Computed values

| crystal | case | method | remark | result |
|---|---|---|---|---|
| an extra Y atom in amorphous TaN | relaxed from the largest voids, mean over sites | PBEsol on r2SCAN geometries | the same calculation in r2SCAN missed its lab check; a learned potential made the glass; an estimate, as the glass settled further at some sites; single hops understate the barrier to diffusion | solution energy at the easiest hop's saddle against bulk Y 1.40 eV |
| Mn occupying a Si site at the coincidence-site-lattice Σ5 (310)[001] symmetric tilt boundary in fluorite NiSi2 | one impurity atom per 0.92 nm² | RPBE | not checked against measurements; may depend strongly on the coverage; the fracture surfaces are metastable; the cut leaves faces that lie above the crystal's plain ones | ΔW_sep per solute atom (Rice-Wang), solute at the most stable site of either fracture surface, negative for embrittlement 0.27 eV |
| α-Al2O3 | Y–Zn complex (Y_Al–Zn_Al), charge +1, spin 1, about C1 symmetry, nucleus: O with 3 Al at 1.89 to 2.11 Å, with the most spin | r2SCAN on HSE06 geometries | in a test radical the isotropic part was over 25% off the all-electron value | isotropic hyperfine parameter a for ¹⁷O -41.3 MHz; axial component of the ¹⁷O hyperfine tensor, (A∥ − A_iso)/2 -49.6 MHz |
| hydrogen-passivated Ge(100)-2×1 surface with one hydrogen atom on each dimer atom | etch step (*Ge)Ge(OH)3 + H2O(g) + NH3(g) → *GeH + Ge(OH)4(g) + NH3(g) (H2O breaking the last Ge-Ge back bond, with NH3 as the proton's relay; once the site has reacted with 2 H2O), simulation cell of 1.28 nm² | r2SCAN+rVV10 | this method missed its lab check on barriers; may include the relief of strain in an etched pit | reverse activation barrier with respect to the adsorbed final state 0.28 eV |